Calculated properties

## FeSn4 in P4/mcc, (101) surface, 6.4 Å film
MACE-MPA-0 (machine-learned potential) results
surface energy σ: 0.48 J/m2

## PdTl2Br2Cl4 in I4/mmm
DFT (PBEsol) results
remark: without LO-TO splitting
highest-frequency Γ mode without LO–TO splitting: 342 1/cm

## monoclinic ZrPtSSe3 in Pm, neutral antisite Pt on the Zr sublattice (Pt_Zr), 24-atom cell
GW (G0W0 from HSE06) results
calculated largest energy gap near the Fermi level: 1.197 eV
calculated energy gap between occupied and unoccupied states: 1.197 eV

## tetragonal Pt3Al in I4/mcm, Sb substitutional on Al (Sb_Al), 1 in 8
HSE06 hybrid DFT results
remark: doubtful
energy of substitution: 1.87 eV

## monoclinic CsAuF4 in C2/m, Co substitutional on Au (Co_Au) (site 2 of 2), 1 in 4
WC results
remark: doubtful
calculated largest energy gap near the Fermi level: 0.525 eV

## cubic Hf2Ru6B in Fm-3m, Ga substitutional on B (Ga_B), 1 in 4
HSE06 hybrid DFT results
density of states within about 0.4 eV of the Fermi energy: 0.654 states/eV per atom

## Bi2SbGaTe6, atomically thin sheet
HSEsol results
VBM depth below vacuum: 5.41 eV

## YIr2O6, (11-20) surface slab, about 10 Å thick (on the ordered crystal's own axes), with C for the outermost O
DFT (PBEsol) results
density of states within about 0.2 eV of the Fermi energy: 0.426 states/eV per atom